DFT results

crystal & symmetry & system & functional & remark & result \\
\hline
AuF$_6$K$_2$Na & Fm$\bar{3}$m & - & DFT (PBEsol) & doubtful: a missing or small moment may come from starting with too little spin, or none & average DOS within approximately ±0.2 eV of the Fermi level 0.896 states/eV per atom \\
CaCo2O6 & P-31m & - & TM & - & average DOS within approximately ±0.2 eV of the Fermi level 0.560 states/eV per atom; spin polarization near E$_F$ -99.98 %; max. atomic spin moment m$_s$ 1.038 Bohr magnetons \\
AgGaMg$_6$ & I4/mmm & - & LAK & - & average DOS within approximately ±0.2 eV of the Fermi level 0.317 states/eV per atom \\
GeLa$_2$Rh$_3$ & R$\bar{3}$m & biaxially strained by -3% in the (0001) plane & HSEsol & - & average DOS within approximately ±0.2 eV of the Fermi level 0.419 states/eV per atom; E$_{strain}$ 22.91 meV per atom; average in-plane normal stress (+ tensile, − compressive) -7.174 GPa \\